DFT results

## ZnSn3O4 (I4mm, no. 107)
LDA results
reciprocal of the direction-averaged inverse hole effective mass: 1.022 m_e

## CaAgTeF (P4/nmm, no. 129)
WC results
electron effective mass: 0.20 m_e

## Mn4GaC2As (P-6m2, no. 187)
r²SCAN results
volume per atom: 11 Å³/atom

## Hg4MgSe2Te3 (R3m, no. 160)
GAM results
ΔEf: -0.2 eV atom⁻¹

## YSiO (R-3m, no. 166)
SevenNet-0 (machine-learned potential) results
volume per atom: 17 Å³/atom

## Rb3RhO4 (I4/mmm, no. 139), -3% strain applied along the [100] axis
v2-sregTM results
net magnetization: 0.2 μB per atom

## PdNi2B (Cmcm, no. 63), -0.5% (001) biaxial strain
WC results
near-Fermi-level density of states (DOS, window half-width ≈ 0.2 eV): 0.634 states/eV per atom

## Mg4Hg3S6Se (R3m, no. 160)
GGA-PBEsol results
reciprocal of the direction-averaged inverse hole effective mass: 0.267 m_e

## CaHgPH (P63mc)
DD-RSH-CAM results
computed Eg: 1.3 eV

## WPt3 (Pm-3n, no. 223)
EAM (force field) results
remark: doubtful: the cell is unstable against strain in DFT
polycrystalline shear modulus in the Voigt-Reuss-Hill approximation: 45.22 GPa
Young's modulus (Voigt–Reuss–Hill average): 127.6 GPa
elastic constant C11: 334.8 GPa
elastic constant C12: 190.9 GPa
elastic constant C44: 32.84 GPa
Poisson's ratio (Hill): 0.411

## Hg4SSe2Te (P-4m2, no. 115)
r²SCAN results
ΔEf: -0.2 eV atom⁻¹

## Co3Ga (Cmcm), no spin
r²SCAN results
near-Fermi-level density of states (DOS, window half-width ≈ 0.2 eV): 1.879 states/eV per atom
total energy with respect to the ferromagnetically initialised solution: 359.8 meV per Co atom

## NpPd2Ge2 (I4/mmm)
GGA-PBEsol results
ΔEf: -0.4 eV atom⁻¹

## LiZnBN2 (I-4m2, no. 119)
r²SCAN results
computed min. direct gap: 3.349 eV

## Sc3PSe2 (C2/c, no. 15)
GGA-PBEsol results
computed Eg: 0.0 eV

## In2GaTeSe2 (Cm, no. 8), -1% strain applied along the [100] axis
r2SCAN+D3(BJ) results
strain energy per atom: 0.612 meV/atom
longitudinal stress in uniaxial tension (+) or compression (−): -0.624 GPa